Formula, Symmetry, Case, Functional, Remark, Result
SrPtGa, P-6m2, -, DFT-r2SCAN, -, a-axis lattice constant 4.311 Å; c lattice constant 4.535 Å
SiGeBi2Te6, P31m, -, DFT (LDA), -, bulk modulus K 28 GPa
tetragonal SrWO4, -, "point defect Pt(W), Pt doping level: 25%", LAK, -, net spin magnetic moment per cell 2 μ_B; maximum local spin moment 0.625 μ_B
Ga2Al3BSb4As2, Cm, -, DFT-r2SCAN, -, theoretical density 4.780 g/cm3; nearest-neighbor distance averaged over all atoms 2.439 Å; a-axis lattice constant 21.42 Å; length of lattice vector b 4.136 Å; c lattice constant 7.206 Å; conventional unit cell angle β 109.1 deg
(010)-oriented Ag2Te2S surface, C2/m, 4.2 Å thick film, DFT-r2SCAN, -, electron affinity χ 5.26 eV
MgSnP, -, "(10-11)-oriented film, ca. 8 Å thick, in the ordered crystal's own setting, outermost Sn sites occupied by Si", SCAN+rVV10, -, vacuum work function 4.77 eV
Ti2RuRh, Fm-3m, -, DFT-r2SCAN, -, electronic density of states near the Fermi level (within about 0.4 eV) 0.901 states/eV per atom
Ra2SH2, I4/mmm, -, DFT-PBEsol, -, elastic tensor component C44 11.25 GPa; Hill-averaged Poisson ratio 0.312; polycrystalline P-wave velocity 2.978 km/s; isotropic aggregate VS 1.558 km/s; elastic Debye temperature θD 180.0 K
Ba3TiFe2O9, P-3m1, "neutral point defect Li(i), cell size N_atoms = 30", PBEsol+SOC, "doubtful: the moment doesn't fit the electron count, so bands are partly filled on this k-mesh", net spin magnetic moment per cell 15.6 μ_B; maximum local spin moment 3.115 μ_B; maximum absolute site-resolved orbital moment m_orb 0.030 μ_B
Sc3Pt2Ag3, P31m, "neutral point defect Ag(Pt), cell size N_atoms = 24", DFT-PBEsol, -, electronic density of states near the Fermi level (within about 0.4 eV) 0.590 states/eV per atom
In3Ga2Al3P8, Pm, "neutral point defect V(P) (site 4 of 8), 32-atom simulation cell, with respect to the elemental phases", DFT (LDA), doubtful: it includes the strain energy of another functional's geometry, defect formation enthalpy ΔHf 2.61 eV
In2BPAs2, Imm2, "neutral point defect P(i), cell size N_atoms = 30", MN15-L, -, electronic density of states near the Fermi level (within about 0.4 eV) 0.098 states/eV per atom
Zr2PdAu3, P4mm, -, HSE12s, -, electronic density of states near the Fermi level (within about 0.4 eV) 0.301 states/eV per atom
Nb4CoIr3Pb4, P-43m, -, DFT-PBEsol, -, isotropic aggregate VS 2.132 km/s; elastic Debye temperature θD 263.6 K
(100)-oriented Ta4Mo surface, I4/m, 7.3 Å thick film, DFT-r2SCAN, -, nearest-neighbor distance averaged over all atoms 2.701 Å; film thickness t from the outermost nuclear positions 6.176 Å; minimum atomic pair distance r_min 2.681 Å
(110)-oriented Hf4MnRh3 surface, P4/mmm, 11.4 Å thick film, DFT-HSE06, -, vacuum work function 4.23 eV